{"formula": "Hf₃VC₄", "sg": "Pmmm", "xc": "r²SCAN", "D(E) averaged from about 0.2 eV below to about 0.2 eV above EF [states/eV per atom]": 0.295}
{"formula": "NbNiCuIn", "sg": "F-43m", "xc": "SCAN+rVV10", "D(E) averaged from about 0.2 eV below to about 0.2 eV above EF [states/eV per atom]": 0.493, "mean Fermi speed [10⁵ m/s]": 4.120}
{"formula": "Hf₂ZrNbN₄", "sg": "P4mm", "xc": "v2-sregTM", "D(E) averaged from about 0.2 eV below to about 0.2 eV above EF [states/eV per atom]": 0.350}
{"formula": "TiAgAl₂", "sg": "P4/mmm", "xc": "WC", "D(E) averaged from about 0.2 eV below to about 0.2 eV above EF [states/eV per atom]": 0.565, "mean Fermi speed [10⁵ m/s]": 3.731}
{"formula": "Hf₂AgGa", "sg": "Fm3̄m", "xc": "AM05", "D(E) averaged from about 0.2 eV below to about 0.2 eV above EF [states/eV per atom]": 0.408, "mean Fermi speed [10⁵ m/s]": 2.376}
{"formula": "LaPtSb", "sg": "P6₃mc", "xc": "rSCAN", "D(E) averaged from about 0.2 eV below to about 0.2 eV above EF [states/eV per atom]": 0.261}
{"formula": "Ge₂SSeTe₂", "sg": "P3m1", "case": "on the lattice of Hf2SSeTe2", "xc": "rVV10", "D(E) averaged from about 0.2 eV below to about 0.2 eV above EF [states/eV per atom]": 0.658}
{"formula": "TiPdZn₂", "sg": "F4̄3m", "xc": "SCAN+rVV10", "D(E) averaged from about 0.2 eV below to about 0.2 eV above EF [states/eV per atom]": 0.437, "mean Fermi speed [10⁵ m/s]": 3.374}
{"formula": "AlB2-type ScB2", "sg": "P6/mmm", "case": "+1.6% biaxial strain in the (0001) plane, other dimensions held", "xc": "TM", "D(E) averaged from about 0.2 eV below to about 0.2 eV above EF [states/eV per atom]": 0.301, "mean Fermi speed [10⁵ m/s]": 6.109, "elastic strain energy [meV/atom]": 8.455, "mean in-plane stress σ∥ (positive = tensile) [GPa]": 8.661}
{"formula": "Ti₄Cr", "sg": "I4/m", "case": "on the lattice of V4Cr", "xc": "GGA-PBEsol", "D(E) averaged from about 0.2 eV below to about 0.2 eV above EF [states/eV per atom]": 1.184}
{"formula": "CdAuSn", "sg": "F4̄3m", "xc": "GGA-PBEsol", "D(E) averaged from about 0.2 eV below to about 0.2 eV above EF [states/eV per atom]": 0.308, "mean Fermi speed [10⁵ m/s]": 11.04, "ħω_p (directional average) [eV]": 6.707, "orientation-averaged ρλ product [10⁻¹⁶ Ω m²]": 13.04}
{"formula": "Co₃Al₂Ge₂", "sg": "Immm", "case": "-0.5% biaxial strain in the (100) plane", "xc": "AM05", "D(E) averaged from about 0.2 eV below to about 0.2 eV above EF [states/eV per atom]": 0.488}
{"formula": "Ta₃Mo₃Sb₂", "sg": "R32", "xc": "r²SCAN", "D(E) averaged from about 0.2 eV below to about 0.2 eV above EF [states/eV per atom]": 0.493}
{"formula": "VSe₄", "sg": "P4/mcc", "case": "on the lattice of NbSe4", "xc": "HSE", "D(E) averaged from about 0.2 eV below to about 0.2 eV above EF [states/eV per atom]": 0.218}
{"formula": "AuNiSn", "sg": "P4/nmm", "case": "on the lattice of CuNiSn", "xc": "DFT-LDA", "D(E) averaged from about 0.2 eV below to about 0.2 eV above EF [states/eV per atom]": 0.554}
{"formula": "δ-AuSn", "sg": "P63/mmc", "case": "+2.4% biaxial strain in the (0001) plane", "xc": "r²SCAN", "D(E) averaged from about 0.2 eV below to about 0.2 eV above EF [states/eV per atom]": 0.326, "mean Fermi speed [10⁵ m/s]": 11.84, "mean in-plane stress σ∥ (positive = tensile) [GPa]": 3.432}
{"formula": "MgTaCu₂", "sg": "Pmmm", "xc": "vdW-DF-C09", "D(E) averaged from about 0.2 eV below to about 0.2 eV above EF [states/eV per atom]": 0.594, "mean Fermi speed [10⁵ m/s]": 5.665}
{"formula": "Ru2GaAl", "sg": "Fm-3m", "xc": "TPSS", "D(E) averaged from about 0.2 eV below to about 0.2 eV above EF [states/eV per atom]": 0.839, "mean Fermi speed [10⁵ m/s]": 4.982}
{"formula": "D019 Ni₃Sn", "case": "-0.8% biaxial strain in the (0001) plane", "xc": "vdW-DF3-opt1", "D(E) averaged from about 0.2 eV below to about 0.2 eV above EF [states/eV per atom]": 0.570, "elastic strain energy [meV/atom]": 1.863, "mean in-plane stress σ∥ (positive = tensile) [GPa]": -2.765}
{"formula": "CaYCuAl", "sg": "F-43m", "xc": "HSE", "D(E) averaged from about 0.2 eV below to about 0.2 eV above EF [states/eV per atom]": 0.461, "mean Fermi speed [10⁵ m/s]": 5.970, "Voigt–Reuss–Hill shear modulus [GPa]": 28.21, "VRH-averaged elastic modulus E [GPa]": 71.68, "elastic stiffness constant C11 [GPa]": 70.87, "elastic stiffness constant C12 [GPa]": 42.65}
{"formula": "PrIrPt", "sg": "Imma", "xc": "r²SCAN", "D(E) averaged from about 0.2 eV below to about 0.2 eV above EF [states/eV per atom]": 0.923, "spin polarisation near the Fermi level [%]": 37.23, "largest atomic spin magnetic moment [μ_B]": 2.154}
{"formula": "ZrWS₃Te", "sg": "P3m1", "xc": "DFT-LDA", "D(E) averaged from about 0.2 eV below to about 0.2 eV above EF [states/eV per atom]": 0.506}
{"formula": "AlZn₃", "sg": "R3̄m", "case": "+3% biaxial strain in the (0001) plane", "xc": "MS2", "D(E) averaged from about 0.2 eV below to about 0.2 eV above EF [states/eV per atom]": 0.280}
{"formula": "K₂SnNbO₆", "sg": "Fm3̄m", "xc": "MVS", "D(E) averaged from about 0.2 eV below to about 0.2 eV above EF [states/eV per atom]": 0.505}